bare tetragonal SrTiO3(001), SrO-ended, ordered monolayer of the amine C6H7N (R-NH2 → RNH2*, R = phenyl), 3.3 molecules per nm², 1 per cell / BEEF-vdW on rev-vdW-DF2 geometries (remark: not checked against measurements) / reaction energy per molecule (from the uncoated surface and the gas, negative if favourable): -0.85 eV
amorphous indium gallium zinc oxide with an atomic ratio of In:Ga:Zn = 1:1:2, O atom (bonded to 2 In and 2 Zn; 3.67 Å from the defect) at interstitial H (charge -1; as a hydroxyl; nearest metals Zn at 2.2 Å, In at 2.4 Å, Zn at 2.4 Å, Zn at 2.7 Å and Zn at 3.0 Å) / LAK on r²SCAN geometries (remark: such values missed their lab check; a learned potential made the glass; it may ionize in a larger cell; metals trap two of the electrons, and in HSE06 such forms are almost never as stable as charge +1; the sign means little, as η is near 1) / quadrupole coupling C_Q of ¹⁷O: 2.59 MHz
elementary step Si2H6* → 2 SiH3* on a NiSi(111) slab exposing both Ni and Si and precovered with 8.6 CO/nm², supercell area of 1.16 nm² / rev-vdW-DF2 (remark: this method missed its lab check on clean surfaces' barriers; the saddle has no imaginary mode on a rigid slab; the surface itself rearranges; the layer rearranges into a higher form than its reference, and a lower one may exist; DFT didn't follow the whole path) / energy of the transition state relative to the gas-phase reactant: 1.57 eV
bare α-quartz SiO2(0001), closed by siloxane bridges, one impact of a neutral 25 eV Ar atom, incident along the normal, aimed at a point 0.1 Å from the highest Si atom, on a line that passes 1.57 Å from O at the top and 1.51 Å from O 0.1 Å below the top, slab at 0 K, depths below the host's highest atom, negative above it / r²SCAN molecular dynamics (remark: one trajectory, not a mean) / kinetic energy of the projectile (at 57.5 fs): 2.92 eV / kinetic energy of the projectile (at 74 fs): 2.97 eV
the reaction BH3* → BH2* + H* on Ir(111) precovered with 1.9 acac per nm², 1.61 nm² cell, acac: acetylacetonate / optB88-vdW//rev-vdW-DF2 (remark: the same calculation in rev-vdW-DF2 missed its lab check on clean surfaces' barriers; any barrier to entering the layer is left out; the saddle is mainly another motion than the bond's breaking; further bonds break past the saddle) / energy of the transition state relative to the gas-phase reactant: -2.37 eV
monoclinic HfO2 (P21/c), Ca on Hf's site next to a vacancy of O, charge 0, on the O site with 3 Hf at 2.04 to 2.14 Å, atom: Ca with 6 O at 2.19 to 2.34 Å, part of the defect / PBEsol ΔSCF on r²SCAN geometries (remark: such values missed their lab check, which had only other elements) / core-level Ca 2p binding-energy shift (relative to Ca on Hf's site at charge -2): 0.94 eV
beta-gallium oxide (C2/m, no. 12), Nb_{Ga} defect, charge +1, spin 1/2, on the Ga site with 6 O at a mean 2.00 Å, about Cs symmetry, nucleus: Ga with 4 O at 1.82 to 1.85 Å, 3.35 Å from the atom with the most spin, mean of 2 alike / DD-PBE0 on HSE06 geometries / quadrupole coupling eQVzz/h of ⁶⁹Ga: 16.5 MHz / net spin on the atom (in its Voronoi cell): 0.005 electrons
otherwise clean GaAs(001)-β2(2×4), reaction SiH3* → SiH2* + H* (decomposition of an adsorbed fragment; the group's H moves to a surface As atom that is three or more bonds from its site, and its Si atom bonds to a surface Ga atom that is two bonds from its site) at a threefold atom at the trench's edge and the dimer atom that it bears (Ga-SiH3 and As-H), 2.55 nm² cell / transition-state theory on ωB97M-V//r²SCAN+rVV10 (remark: r2SCAN+rVV10 missed its lab check on barriers) / log10 of the rate constant of crossing the barrier in s⁻¹ (400 °C): -4.0 / log10 of the rate constant of crossing the barrier in s⁻¹ (550 °C): -1.0 / log10 of the rate constant of crossing the barrier in s⁻¹ (700 °C): 1.0
bulk Al2O3 (R-3c), etch reaction 1/2 Al2O3(s) + 3 HCl(g) + 2 N2H4(g) → AlCl3(N2H4)2(g) + 1.5 H2O(g) / ωB97M-V//r²SCAN+rVV10 (remark: only r2SCAN+rVV10 has a lab check's verdict) / overall reaction energy per atom removed: -1.25 eV
3C-silicon carbide (F-43m, no. 216), nearest-neighbor B_{Si}–V_{Si} pair, 3C stacking, Q = -1 e, electron spin 1, symmetry ≈ Cs / HSE06 (remark: the ground state is unsure; may be spin-contaminated) / net spin on all the B atoms: 0.01 electrons / net spin on all the C atoms: 1.91 electrons / net spin on all the Si atoms: 0.08 electrons
wurtzite zinc oxide (P63mc, no. 186), nearest-neighbor Ag_{Zn}–V_{Zn} pair, charge +1, spin 1, about C1 symmetry, nucleus: O with 3 Zn at 1.96 to 2.00 Å and 1 Ag at 2.25 Å, 6.22 Å from the atom with the most spin / r²SCAN on HSE06 geometries (remark: the ground state is unsure) / quadrupole coupling eQVzz/h of ¹⁷O: -3.37 MHz / net spin on the atom (in its Voronoi cell): -0.009 electrons
Si3≡Si• dangling bond near the HfO2/Si(001) interface, 0.6 Å into the Si from interface 1, the upper (001) face of Si against HfO2, total charge 0, reaction: Si-F + H2O → Si-OH + HF / r²SCAN+rVV10 (remark: one path at one site in one model; the bonds that change differ from those named; an end point may not be fully relaxed; the path dips below its end; not checked against measurements) / reverse barrier: 0.45 eV / reaction energy (final less initial state): 0.49 eV
Si(111), with one H on each top Si atom, etch step (*Si)GeH2(OH) + HF(g) + H2O(g) → *SiH + GeH2F(OH)(g) + H2O(g) (HF breaking the last Ge-Si back bond, with H2O as the proton's relay), 1.15 nm² cell / HSE06-D3(BJ)//r²SCAN+rVV10 (remark: r2SCAN+rVV10 missed its lab check on barriers; a higher saddle may lie on the way; a lower path may exist; the reference surface relaxed to a lower form; the saddle covers only part of the step) / activation barrier (from the adsorbed state): 1.91 eV / transition-state energy (relative to the separated reactants): 0.98 eV / reverse barrier (from the adsorbed products): 1.54 eV
A-lanthanum oxide, nearest-neighbor V_{La}–H_{i} pair, charge state -2, C1 symmetry, close to Cs / PBEsol at r²SCAN's lattice / bond length H-O (at the defect): 0.978 Å
anatase TiO2 (I41/amd), N on O's site, net spin 2 μB at charge +3 and 1 μB at charge +2, in a metastable form at charge +2 / r²SCAN + one-dimensional multiphonon theory with HSE06 coupling (remark: one charge is never the lowest (negative U); such values missed their lab check badly, and real capture can be far faster) / direct multiphonon capture cross-section at 300 K (electron capture at charge +3): 2.9e-14 cm²
amorphous indium gallium zinc oxide with an atomic ratio of In:Ga:Zn = 2:3:1, O atom (bonded to 2 In, 1 Ga and 1 Zn at 1.85 to 2.36 Å), undefected host, quenched structure no. 3 / r2SCAN (remark: such values missed their lab check; a learned potential made the glass) / quadrupole coupling C_Q of ¹⁷O: 4.04 MHz / field-gradient asymmetry η: 0.78
the reaction (CH3)2NNH2* → N(CH3)2* + NH2* on Mo(110) precovered with 3.6 PF3 per nm², 1.12 nm² cell / harmonic transition-state theory on optB88-vdW//rev-vdW-DF2 (remark: the same calculation in rev-vdW-DF2 missed its lab check on clean surfaces' barriers; any barrier to entering the layer is left out; may be too fast, as any rise to the separated fragments isn't counted) / log10 of the reaction probability per collision from the gas (300 °C, if the layer doesn't block it): 0.0
monolayer of AlInS3 adopting the α-In2Se3 structure, layer sequence S–In–S–Al–S from top to bottom, polar form: 4-fold metal down, uniform switching, fixed cell, starting 4-fold down and 6-fold up, s = path length over all atoms / r²SCAN+rVV10 (remark: not checked against measurements) / energy relative to the start at s = 2.57 Å: 307.4 meV per 5-atom cell / energy relative to the start at s = 2.95 Å: 336.1 meV per 5-atom cell / energy relative to the start at s = 3.33 Å: 342.1 meV per 5-atom cell / energy relative to the start at s = 3.59 Å: 338.1 meV per 5-atom cell / energy relative to the start at s = 3.91 Å: 324.2 meV per 5-atom cell / energy relative to the start at s = 4.18 Å: 313.7 meV per 5-atom cell
Al3 Ni2 (P-3m1, no. 164), Co_{Ni} defect, rich limits from the elemental reference phases or the onset of spontaneous vacancy formation, neglecting secondary compound phases / r2SCAN (remark: not checked against measurements) / solution energy (Ni-rich, Co from bulk Co): 0.58 eV / solution energy (Al-rich, Co from bulk Co): -1.02 eV
α-beryllium oxide, V_{O} defect, μ_tot(q = -3) = 1 μB, μ_tot(q = -4) = 0 μB, q = -3 in a metastable atomic configuration / r2SCAN (remark: one charge is never the lowest (negative U); the same atoms are lower as another defect; an unsure charge correction; such energies were too low in their lab check) / vertical photoionization energy (electron release from charge -4): 2.46 eV / vertical emission energy if radiative (hole capture at charge -4): 6.10 eV
bare Ru(0001), one impact of a neutral 25 eV Ar atom, incident along the normal, on a line that passes 0.77 Å from Ru at the top and 1.30 Å from Ru 2.0 Å below the top, slab at 0 K / r²SCAN molecular dynamics (remark: one trajectory, not a mean) / kinetic energy of the reflected Ar: 11.47 eV / share of its energy that the reflected Ar keeps: 45.9 % / exit angle of the reflected Ar (from the normal): 37 degrees / scattering angle of the reflected Ar (from its incident direction): 143 degrees
interstitial-type O defect near the boundary of non-crystalline SiO2 on non-crystalline InGaZnO4, d = 1.8 Å from interface 1 into a-SiO2, bonding: 2 Si (q = +2), 2 Si (q = -2) / TASK (remark: one site in one model; a metastable level in HSE06; includes a wider rearrangement of the stack; the defect moves or rebonds away from this site; not converged with the cell's size; an unsure charge correction; its depth differs with its charge; the same calculation in HSE06 missed its lab check) / transition level above valence band of amorphous InGaZnO4 (+2/+1): 0.27 eV
amorphous HfOF2, ligand transfer F* + SiHCl(CH3)2 → Cl* + SiHF(CH3)2, which hands Cl to a top Hf atom (originally bonded to 6 F), 1.39 nm² cell / rev-vdW-DF2//r²SCAN+rVV10 (remark: r2SCAN+rVV10 missed its lab check on barriers; a higher saddle may lie on the way; one site of one small amorphous model; the barrier may be largely the molecule's release from another site) / activation barrier (from the adsorbed state): 0.90 eV / transition-state energy (relative to the separated reactants): 0.16 eV / reverse barrier (from the adsorbed products): 0.78 eV
amorphous indium gallium zinc oxide with an atomic ratio of In:Ga:Zn = 3:1:1, O atom (bonded to 3 In; 2.98 Å from the defect) at interstitial H (charge -1; as a hydroxyl; nearest metals Zn at 2.6 Å, In at 2.9 Å, In at 2.9 Å, Ga at 3.0 Å and In at 3.1 Å) / r2SCAN (remark: not checked against measurements; a learned potential made the glass; it may ionize in a larger cell; metals trap two of the electrons, and in HSE06 such forms are almost never as stable as charge +1; without the cell's charged background, about 0.2 eV higher per unit of positive charge; with the core hole its sign may differ) / initial-state O 1s binding-energy shift (relative to its element's mean in the defect-free film): -0.09 eV / initial-state O 1s binding-energy shift (relative to the same atom without the defect): 0.06 eV
a-InGaZnO4, O atom (bonded to 1 In, 1 Ga and 2 Zn; 3.83 Å from the defect) at interstitial H (charge -1; as a hydroxyl; nearest metals Ga at 2.6 Å, Ga at 2.7 Å, In at 2.9 Å, Ga at 3.0 Å and Ga at 3.4 Å) / LAK on r²SCAN geometries (remark: such values missed their lab check; a learned potential made the glass; metals trap two of the electrons, and in HSE06 such forms are almost never as stable as charge +1; includes a lasting rearrangement of the glass) / quadrupole coupling C_Q of ¹⁷O: 3.47 MHz
amorphous indium gallium zinc oxide with an atomic ratio of In:Ga:Zn = 2:1:1, O atom (bonded to 4 In; 2.79 Å from the defect) at an O vacancy with one H 2.6 Å away (charge -1; as H on metal; the missing O was bonded to 2 In and 2 Zn; the metals nearest to the vacant site are Zn at 1.6 Å, In at 1.9 Å, In at 2.1 Å, Zn at 2.5 Å and Zn at 3.5 Å) / LAK on r²SCAN geometries (remark: such values missed their lab check; a learned potential made the glass; metals trap two of the electrons, and in HSE06 such forms are almost never as stable as charge +1) / quadrupole coupling C_Q of ¹⁷O: 2.19 MHz
β-Si3N4(0001) with 6.0 NH2 and 6.0 NH per nm², etch step (*N)2(*NH)Si(OH) + HCl(g) → (*N)2(*NH)SiCl + H2O(g) (HCl replacing OH), 1.50 nm² cell / HSE06-D3(BJ)//r²SCAN+rVV10 with a CCSD(T) cluster correction (remark: r2SCAN+rVV10 missed its lab check on barriers; a higher saddle may lie on the way) / transition-state energy (relative to the separated reactants): 1.66 eV / reverse barrier (from the adsorbed products): 1.76 eV
short-circuited TaN(111)/Al0.86Sc0.14N(0001)/TaN(111) capacitor with a wurtzite film and N-terminated electrodes, single-domain film of 8 cation layers, zigzag-chain ordering of the minority cation, abrupt interfaces, rocksalt TaN coherently strained to the film / r²SCAN+rVV10 (remark: not checked against measurements) / lower principal strain of the electrode to fit the film (positive if tensile): 2.0 % / higher principal strain of the electrode to fit the film (positive if tensile): 2.3 %
gaseous Mo(NtBu)Br, name: bromo(tert-butylimido)molybdenum / CCSD(T)//ωB97X-D3(BJ) (remark: not checked against measurements) / adiabatic ionization energy: 7.32 eV / vertical electron affinity: 1.25 eV / adiabatic electron affinity: 1.38 eV / anion vertical detachment energy: 1.36 eV
an O vacancy holding one H in amorphous In-Ge oxide (In:Ge = 5:1) / HSE06 (relaxed in HSE06) (remark: a learned potential made the glass; not checked against measurements; leaves out levels buried in the valence band; some of its traps are shallow in r2SCAN, and may ionise in a larger cell) / standard deviation over sites of the filled Kohn-Sham defect level (charge -1): 0.32 eV
LaAlO3 (amorphous), reaction Al-O + H2O → Al-OH + H-O of one molecule with one Al-O bond, single Al–O bond (1.71 Å) selected for a low-lying transition state, with the Al under attack coordinated by 4 O and the leaving O coordinated by 1 Al + 2 La, angles to the bond 128° and 130°, product state / r²SCAN+rVV10 (remark: a learned potential made the glass; other bonds change too; the attacked bond doesn't fully break) / Bader charge of the attacked Al: 2.50 e / Bader charge of the leaving O: -1.48 e / Bader charge of the molecule's O: -1.44 e / Bader charge of the transferred H: 0.63 e
a-In-Ga-O (cation ratio In:Ga = 1:2), O atom (bonded to 3 Ga; 3.56 Å from the defect) at an O vacancy holding one H (charge -1; as H on metal; the missing O was bonded to 1 In and 2 Ga; nearest metals Ga at 1.8 Å, In at 2.1 Å, Ga at 2.4 Å, In at 3.0 Å and Ga at 3.6 Å) / HSE06 on r²SCAN geometries (remark: such values missed their lab check; a learned potential made the glass; it may ionize in a larger cell; metals trap two of the electrons, and in HSE06 such forms are almost never as stable as charge +1) / quadrupole coupling C_Q of ¹⁷O: 5.94 MHz